compound; symmetry; system; theory; remark; result
lanthanum palladium arsenide (LaPdAs); I41md; -; SCAN+rVV10; -; atomic volume 22.3 Å³/atom
beryllium mercury cadmium sulfide (BeHg2Cd2S5); Imm2; -; hybrid DFT (HSE06); without LO-TO splitting; maximum zone-center phonon frequency (no LO-TO splitting) 507 cm^-1
TiV2Mo intermetallic; Fm-3m; -; DFT (PBEsol); -; B0 193 GPa
Ta2InC; R3m; -; PET-OMAD-S (machine-learned potential); -; formation enthalpy -0.45 eV/atom
GaB3PAs3; Cm; -; DFT (r2SCAN); -; formation enthalpy -0.12 eV/atom
AlGa2SbO7; Cm; -; SevenNet-0 (machine-learned potential); without LO-TO splitting; maximum zone-center phonon frequency (no LO-TO splitting) 919 cm^-1
AlGa3P2Sb2; Cmm2; +4.5% uniaxial strain parallel to [001]; hybrid DFT (HSE06); -; "d_max from P to its first coordination shell 2.447 Å; average Poisson strain -1.254 %"
CuGeSiP3; Cm; -; DFT (r2SCAN); -; formation enthalpy -0.20 eV/atom
Ir2CuZn4 intermetallic; Cmmm; keeping the Ir2AuZn4 lattice; DFT (r2SCAN); -; "e-ph coupling constant 0.196; electron mean free path (EMFP) at 300 K 20.65 nm"
lead tin telluride (Pb3SnTe4); C2/m; -; AM05; doubtful; harmonic average of the effective mass of holes over crystal directions 0.089 m0
Li2Ba2SbBi; P-6m2; -; DFT (PBEsol); -; atomic volume 31.4 Å³/atom
sodium ruthenium fluoride (NaRuF6); P312; -; hybrid DFT (HSE06); -; lowest optical-branch frequency at the BZ center (negative for an imaginary mode) 73.10 cm^-1
Ta2K3SbO9; P-3m1; -; optB88-vdW; -; calculated minimum vertical band gap 3.217 eV
YTiIrZn intermetallic; F-43m; keeping the YScIrZn lattice; DFT-LDA; -; "DOS within ~0.2 eV of EF 0.857 states/eV per atom; ⟨vF⟩ 2.555 10⁵ m/s"
SnBaSeO6; P312; -; PBEsol+D3(BJ); -; atomic volume 14.9 Å³/atom
Sr2TiGaN; P4/mmm; -; DFT (PBEsol); -; "C13 31.57 GPa; C33 217.3 GPa; C44 45.25 GPa; maximum atom-resolved spin moment 0.577 μ_B; Drude plasma energy ħω_p averaged over directions 2.553 eV; Drude ħω_p (ab-plane component) 1.818 eV"